First-principles data

CrGe4 (Im-3m) by DFT-LDA → atomic volume 17.2 Å³ per atom
Hf2GaAl (Fm-3m) by DFT (PBEsol) → lowest optical-branch frequency at the BZ center (negative for an imaginary mode) 107.2 1/cm
CaPdAgZn (R3m) by r²SCAN+SOC → atomic volume 20.7 Å³ per atom
Ag6TeS6 (R-3m) by SevenNet-0 (machine-learned potential) (remark: without LO-TO splitting) → highest optical phonon frequency at Γ 297 1/cm
cubic Mn2RuSn (F-43m) by HSE06 hybrid DFT → near-Fermi-level density of states (DOS, window half-width ≈ 0.2 eV) 0.285 states/eV per atom, electron spin polarization in an energy window around EF 49.30 %, max. atomic spin moment ms 4.228 Bohr magnetons
V4SnTe8 (F-43m) by optPBE-vdW → calculated bandgap energy 0.00 eV
YCo2Ge2 (Fmmm) by HSE06 hybrid DFT → atomic volume 15.4 Å³ per atom
Cu2CdSnSSe3 (Cm) by MACE-MPA-0 (machine-learned potential) → atomic volume 24.4 Å³ per atom
BaCdAgGe2 (I-4m2) by PET-OMAD-S (machine-learned potential) (remark: without LO-TO splitting) → highest optical phonon frequency at Γ 208 1/cm
NaCO3 (R-3c) by DFT (PBEsol) → lowest optical-branch frequency at the BZ center (negative for an imaginary mode) 97.02 1/cm
Nb2Mo (P4/mmm) by DFT (PBEsol) → near-Fermi-level density of states (DOS, window half-width ≈ 0.4 eV) 0.928 states/eV per atom, maximum phonon frequency at Γ (simulation cell) 254.0 1/cm
V2AgGa (P4/mmm) by r2SCAN meta-GGA → theoretical density 8.056 g cm⁻³, ⟨dNN⟩ 2.615 Å, unit-cell parameter a 3.699 Å, c 4.211 Å, mean bond length between the Ag site and its 12 nearest neighbours 2.740 Å
MgCd3Te2S2 (Fmm2) by DFT-LDA (remark: doubtful: it includes the strain energy of another functional's geometry) → E_mix (ref. MgCd3Te4 and MgCd3S4, both I-42m) 39.08 meV per atom
chalcopyrite ZnSiP2 (I-42d), +2% biaxial strain in the (100) plane, other dimensions held by HSE06 hybrid DFT → calculated bandgap energy 2.11 eV; vs experimental value: unstrained ZnSiP2 (I-42d): band gap = 2.2 eV (approximate value)
HfMoS3Te (P3m1), at a pressure of 2 GPa by N12-SX → near-Fermi-level density of states (DOS, window half-width ≈ 0.2 eV) 0.382 states/eV per atom
Au2Al2Se3Te (C2) by SCAN (remark: doubtful: it includes the strain energy of another functional's geometry) → formation energy per atom -0.50 eV per atom
NdInOSe2 (P4/nmm) by HSE06 hybrid DFT → atomic volume 22.2 Å³ per atom
NaAg4I5 (I4/mmm) by PBEsol+D3(BJ) → atomic volume 26.7 Å³ per atom
Mg3Pt2Au (P4/mmm), (110) biaxial strain, ε = -0.75% by r²SCAN-L → atomic volume 16.2 Å³ per atom
Ba2MgS2Br2 (I4/mmm), -2% biaxial strain in the (100) plane by r2SCAN meta-GGA (remark: without LO-TO splitting) → highest optical phonon frequency at Γ 412 1/cm
RbCdAlBr6 (P312) by r2SCAN meta-GGA → effective mass of electrons 0.41 m_e
BiMoN3 (Cmcm), with the lattice vectors of YMoN3 by DD-r²SCANH → calculated bandgap energy 0.92 eV
indium sulfide bromide (InSBr) (P3m1) by RPA@r²SCAN → formation energy per atom -0.95 eV per atom
magnesium germanium phosphide (MgGeP2) (I-42d), (100) biaxial strain, ε = -2% by HISS+SOC (remark: without LO-TO splitting) → highest optical phonon frequency at Γ 418 1/cm
TePBr (P3m1) by rev-vdW-DF2 → formation energy per atom -0.20 eV per atom
WTi2VC4 (Pmm2), with the lattice vectors of WMo2VC4 by r2SCAN meta-GGA → ⟨dNN⟩ 2.131 Å, mean bond length between the Ti site and its 6 nearest neighbours 2.205 Å
SrCo2Al9 (P6/mmm) by r2SCAN meta-GGA → near-Fermi-level density of states (DOS, window half-width ≈ 0.4 eV) 0.179 states/eV per atom
MgHg3S4 (P3m1) by vdW-DF-cx → atomic volume 25.4 Å³ per atom
PdAuNiIn (Pmmm) by r2SCAN meta-GGA → theoretical density 12.73 g cm⁻³, ⟨dNN⟩ 2.757 Å, unit-cell parameter a 3.782 Å, length of lattice vector b 4.013 Å, c 4.100 Å, mean bond length between the Ni site and its 12 nearest neighbours 2.805 Å
BaIn2 (Imma), (001) biaxial strain, ε = +1.5% by HSE06 hybrid DFT (remark: without LO-TO splitting) → highest optical phonon frequency at Γ 139 1/cm
SrCa3Pb6Ga2 (R3m), with the lattice vectors of SrCa3Mg6Ga2 by PET-OMat-S (machine-learned potential) → lowest optical-branch frequency at the BZ center (negative for an imaginary mode) -52.13 1/cm
La3CaMg2 (P4/mmm) by vdW-DF3-opt1 → near-Fermi-level density of states (DOS, window half-width ≈ 0.2 eV) 0.941 states/eV per atom